First-principles data

Pb2SbNbO6 (Pmm2) | rev-vdW-DF2 | formation energy: -1.81 eV per atom
LiNa₅S₆ (Amm2), under biaxial strain of +0.8% in the (010) plane | DFT-PBEsol | lattice constant a: 5.238 Å | lattice constant b: 12.88 Å | lattice constant c: 7.564 Å | density: 2.045 g/cm³ | mean distance to the nearest neighbour: 2.487 Å | shortest distance from S to its first shell of neighbours: 2.126 Å
tetragonal AIS | PET-OMat-S (machine-learned potential) | formation energy: -0.45 eV per atom
CoRuSi₄ (R3̄m), 1.5 GPa | DFT-r2SCAN | lattice constant a: 3.706 Å | lattice constant c: 20.51 Å | density: 5.560 g/cm³ | mean distance to the nearest neighbour: 2.298 Å | shortest distance from Ru to its first shell of neighbours: 2.441 Å | longest distance from Ru to its first shell of neighbours: 2.551 Å
half-Heusler FeSbTa | DFT-PBE | static dielectric constant: 36.8
MoS₂SnTe₂ (P6̄m2), 4.5 GPa | rev-vdW-DF2 | calculated band gap: 0.00 eV
hcp lanthanum (P6₃/mmc), under biaxial strain of +3% in the (0001) plane | DFT-r2SCAN (remark: doubtful) | density of states within about 0.2 eV of the Fermi level: 1.474 states/eV per atom
Si₄Ta₂TiZr (Pmmm) | DFT-PBE | volume: 16.1 Å³ per atom
Ge3ZrO8 (I-42m) | HSE06@PBE | calculated smallest direct gap: 3.540 eV
monoclinic InGaO3 (C2/m) | HSE06@PBE | calculated band gap: 3.37 eV; vs expt.: band gap 3.3 eV (β-Ga2O3 type, approximate)
Co₂Mo (Fd3̄m) | SevenNet-0 (machine-learned potential) | shear modulus (Hill average): 63.73 GPa | Young's modulus (Hill average): 177.0 GPa | elastic constant C11: 329.9 GPa | elastic constant C12: 233.4 GPa | elastic constant C44: 76.78 GPa
O₅SnW (I4mm), 1.5 GPa | B3LYP | calculated band gap: 3.85 eV